First-principles data

TM gives intermetallic YNiCuZn (space group R3m, No. 160) a DOS within ~0.4 eV of EF of 0.587 states/eV per atom.

GGA-PBEsol gives Te on the I site (TeI) in Au1 I1 N2 Sr4 (space group R-3m, No. 166) (sublattice concentration 1/4) (remark: doubtful: the moment doesn't fit the electron count, so bands are partly filled on this k-mesh) a total spin magnetic moment of the cell of 0.556 Bohr magnetons and a largest local magnetic moment (spin contribution) of 0.181 Bohr magnetons.

r²SCAN+D3(BJ)+SOC gives a (11-20) slab of potassium platinum fluoride KPtF6 (space group R-3m, No. 166) (film thickness 3.8 Å) (remark: doubtful: the average over energy may be far from the value at the Fermi level itself, and can even change the other way) a DOS within ~0.2 eV of EF of 0.704 states/eV per atom.

GGA-PBEsol gives a (10-11) slab of intermetallic W7Cr6 (space group R-3m, No. 166) (film thickness 8.2 Å) a vacuum work function of 4.56 eV.

GGA-PBEsol predicts that RhPt4Pd7 (space group P-3m1) has a DOS within ~0.4 eV of EF of 1.643 states/eV per atom.

HSEsol gives Ti substituting for Hf in Hf2CoNi (space group P4/mmm) (1 in 16) (remark: doubtful: the cells may differ in a second way, such as a distortion that only some of them made, so their differences needn't come from the stated change) a DOS within ~0.4 eV of EF of 0.592 states/eV per atom.

PET-MAD-S 1.6 (machine-learned potential) gives the hafnium tantalum germanide HfTa2Ge2 (space group P4/mbm, No. 127) an incompressibility of 156 GPa.

HSE predicts that Ge5 Si6 Sn1 (space group Pm, No. 6) has a calculated largest energy gap near the Fermi level of 0.923 eV and a calculated gap between the highest occupied and lowest unoccupied levels of 0.923 eV.

GGA-PBEsol gives a neutral In monovacancy (VIn) (site 3 of 6) in Al1 As5 In6 P2 (space group Cm, No. 8) (supercell of 42 atoms) a calculated gap between the highest occupied and lowest unoccupied levels of 0.000 eV.

r²SCAN predicts that the (11-20) surface of FrICl2 (space group R-3m) (9.5 Å film) has a CBM depth below vacuum of 3.61 eV.

HSE predicts that ScV2 (space group I4/mmm) (remark: doubtful: it includes the strain energy of another functional's geometry) has a formation energy from the elements of 0.05 eV atom⁻¹.

r²SCAN predicts that a neutral Nb-on-Li antisite (NbLi) (site 1 of 3) in lithium niobium oxide Li5NbO5 (space group C2/c, No. 15) (supercell of 44 atoms) has a calculated largest energy gap near the Fermi level of 2.187 eV and a calculated gap between the highest occupied and lowest unoccupied levels of 0.583 eV.

SevenNet-0 (machine-learned potential) gives Si4AsN3O2 (space group P1) an incompressibility of 82 GPa.

r²SCAN+rVV10 gives O on the N site (ON) in hafnium indium gallium nitride Hf4InGaN2 (space group P-6m2, No. 187) (sublattice concentration 1/8) (remark: doubtful) a substitution energy of -0.66 eV.

PET-OMat-S (machine-learned potential) gives V2CS2 (space group P-3m1) (remark: doubtful: it includes the strain energy of another functional's geometry) a formation energy from the elements of -0.78 eV atom⁻¹.

r²SCAN gives a (010) slab of thallium mercury chloride TlHgCl3 (space group Pnma, No. 62) (film thickness 6.4 Å) an ionization potential (IP) of 7.10 eV.